DFT results

When a (110) slab of Rb2VSe3 (C2/m, no. 12) is calculated with r2SCAN+rVV10 (remark: perhaps lowered by a distortion), the γ_surf is 0.26 J m-2. When a (321) slab of PtP4F12 (I-43m, no. 217) is calculated with r2SCAN+rVV10, the γ_surf is 0.12 J m-2. When the (230) surface of Ag2CdGeS4 (Pmn21) is calculated with r²SCAN (remark: perhaps lowered by a distortion), the γ_surf is 0.30 J m-2. When a (10-11) slab of AgAu3Sc4O8 (R-3m, no. 166) is calculated with GGA-PBEsol, the γ_surf is 0.78 J m-2. We ran r²SCAN on a (100) slab of Ca6NiAu5 (P4/mmm, no. 123) (without spin polarization) and found that its γ_surf is 0.72 J m-2. When a (20-21) slab of BiSbSiO6 (P312, no. 149) is calculated with r²SCAN, the γ_surf is 0.98 J m-2. We ran r2SCAN+rVV10 on a (100) slab of In7SiCAs7S32 (P1, no. 1) (remark: may be polar) and found that its γ_surf is 0.42 J m-2. We ran r²SCAN on a (031) slab of Hf8N (Pnnm, no. 58) and found that its γ_surf is 2.19 J m-2. We ran r2SCAN+U+rVV10 on a (001) slab of Na7Fe9O18 (P-1, no. 2) and found that its γ_surf is 0.76 J m-2. When the (11-26) surface of SnTe3 (R-3m) is calculated with r²SCAN (remark: perhaps lowered by a distortion), the γ_surf is 0.04 J m-2. We ran r2SCAN+U on a (100) slab of Cu3Mn2Ta2O12 (Pn-3, no. 201) and found that its γ_surf is 1.77 J m-2. When a (01-12) slab of SnGe6 (R-3, no. 148) is calculated with r2SCAN+rVV10, the γ_surf is 1.20 J m-2. We ran r²SCAN on a (111) slab of ScHfFe4 (F-43m, no. 216) and found that its γ_surf is 2.31 J m-2. When a (01-11) slab of Fe2Al (P-3m1, no. 164) is calculated with r²SCAN, the γ_surf is 2.08 J m-2. When the (010) surface of NaBa2Y3Ag3Te9 (Cmcm) is calculated with GGA-PBEsol, the γ_surf is 0.33 J m-2. When a (111) slab of Y2MgSe4 (Fd-3m, no. 227) is calculated with r²SCAN, the γ_surf is 0.70 J m-2. When a (10-1) slab of TiNb3S6 (Pm, no. 6) is calculated with r2SCAN+rVV10, the γ_surf is 0.47 J m-2. When a (110) slab of Zn2InCl5 (Fd-3m, no. 227) is calculated with r2SCAN+rVV10 (remark: perhaps lowered by a distortion), the γ_surf is 0.21 J m-2. When the (111) surface of HfPt5Al (P4/mmm) is calculated with r²SCAN, the γ_surf is 2.12 J m-2. We ran r²SCAN on a (10-11) slab of W2O7 (R3, no. 146) (remark: may be polar) and found that its γ_surf is 0.63 J m-2. We ran r2SCAN+D4 on a (001) slab of Pt3Te (I4/mmm, no. 139) and found that its γ_surf is 0.28 J m-2. When a (301) slab of BaSnAs2 (I-42d, no. 122) is calculated with r2SCAN+rVV10, the γ_surf is 0.62 J m-2. When a (110) slab of K3AuO2 (Ibam, no. 72) is calculated with r²SCAN, the γ_surf is 0.45 J m-2. We ran r²SCAN on a (310) slab of HfAl2 (Cmmm, no. 65) and found that its γ_surf is 1.93 J m-2. We ran r²SCAN on a (110) slab of Mg15AlSi15BAs24P8 (P1, no. 1) and found that its γ_surf is 0.77 J m-2. We ran r²SCAN on a (10-10) slab of BaCu4Si (P-6m2, no. 187) and found that its γ_surf is 0.90 J m-2. We ran r²SCAN on a (102) slab of Ca2CO4 (Pnma, no. 62) and found that its γ_surf is 0.77 J m-2. When a (111) slab of B20 RuSi is calculated with r²SCAN (remark: may be polar), the γ_surf is 2.47 J m-2. We ran r²SCAN on the (101) surface of CaCeHfPN5 (Fmmm) and found that its γ_surf is 1.38 J m-2. When a (100) slab of Pb5La2S8 (C2/m, no. 12) is calculated with r2SCAN+rVV10, the γ_surf is 0.47 J m-2. When the (110) surface of NaGdSi2N4 (I-4) is calculated with r²SCAN (remark: may be polar), the γ_surf is 1.94 J m-2. When a (011) slab of Zr3As (Cmcm, no. 63) is calculated with r²SCAN, the γ_surf is 1.86 J m-2.